DFT results

InP, sulfur atom occupying a phosphorus lattice site (SP), most favourable atomic arrangement for each defect charge by DD-r2SCAN -> elastic dipole P at charge +1, Fermi level at the valence band maximum, with Pij = P δij (positive for expansion of the host) 1.1 eV
AlAs, vanadium atom occupying an aluminum lattice site, most favourable atomic arrangement for each defect charge by DFT-r2SCAN (remark: not checked against measurements) -> diagonal component of the isotropic elastic dipole tensor, P11 = P22 = P33 (charge state 0, positive for lattice expansion) 1.0 eV